Computed values

the reaction Mo((CH3)3CN)2(N(CH3)2)2(g) + 6 H2(g) → Mo(s) + 2 CH3NCH2(g) + N2(g) + 8 CH4(g) was studied in optB88-vdW//rev-vdW-DF2 (remark: this method missed its lab check, putting depositions too far uphill), where its electronic energy change of the reaction, ΔE equals -2.48 eV, its reaction Gibbs energy at 200 °C with all gaseous species at partial pressures of 1 bar equals -5.36 eV, its reaction Gibbs energy at 300 °C with all gaseous species at partial pressures of 1 bar equals -6.03 eV and its reaction Gibbs energy at 400 °C with all gaseous species at partial pressures of 1 bar equals -6.67 eV.

Within r2SCAN+rVV10//rev-vdW-DF2, the reaction Ru(dmpd)2(g) + 14 (CH3)2NNH2(g) → Ru(s) + 14 CH3NCH2(g) + 14 HCN(g) + 25 H2(g) (dmpd: 2,4-dimethylpentadienyl) (remark: this method missed its lab check, putting depositions too far uphill) is found to have an electronic energy change of the reaction, ΔE of 30.92 eV, a reaction Gibbs energy at 200 °C with all gaseous species at partial pressures of 1 bar of -2.57 eV, a reaction Gibbs energy at 300 °C with all gaseous species at partial pressures of 1 bar of -8.06 eV and a reaction Gibbs energy at 400 °C with all gaseous species at partial pressures of 1 bar of -13.63 eV.